We ran r²SCAN on orthorhombic Cu₂CdGeTe₂Se₂(001) surface [Fmm2, no. 42] and found that its surface energy is 0.31 J/m^2. When orthorhombic In₃SbS₂(011) surface [Immm, no. 71] is calculated with r²SCAN (remark: on (011), O next to In, H to S), the energy barrier for dissociating gaseous H₂O on the surface (r²SCAN) is 0.45 eV and the r2SCAN dissociative adsorption energy of H₂O (adjacent fragments) is 0.21 eV.